Computed values

r²SCAN run on a-InGaZnO4 (cooling rate 270 K/ps), Ga atom (bonded to 4 O; 3.82 Å from the defect) at an O vacancy holding two H (charge 0; as two H on metals; the missing O was bonded to 2 Ga and 1 Zn; nearest metals Zn at 1.8 Å, Ga at 2.0 Å, Ga at 2.2 Å, In at 3.6 Å and Zn at 3.7 Å) (remark: such values missed their lab check; a learned potential made the glass; includes a lasting rearrangement of the glass) finished: C_Q(⁷¹Ga) = -4.3 MHz, η (EFG) = 0.40